First-principles data

Within r²SCAN+rVV10, NiAlSn (F-43m, no. 216) is found to have a DOS within ~0.2 eV of EF of 0.317 states/eV per atom, a Fermi velocity averaged over the Fermi surface of 10.02 10⁵ m/s, a free-carrier plasma energy averaged over all directions of 7.242 eV and a direction-averaged ρλ of 9.803 10⁻¹⁶ Ω m².
Within BEEF-vdW, VIr2Rh (P4/mmm, no. 123) (+2% biaxial strain in the (110) plane, other dimensions held) is found to have a DOS within ~0.2 eV of EF of 0.621 states/eV per atom, a Fermi velocity averaged over the Fermi surface of 4.452 10⁵ m/s, an energy difference ΔE with respect to the unstrained lattice of 23.00 meV atom⁻¹ and an average in-plane stress (σxx + σyy)/2 (tensile > 0) of 12.58 GPa.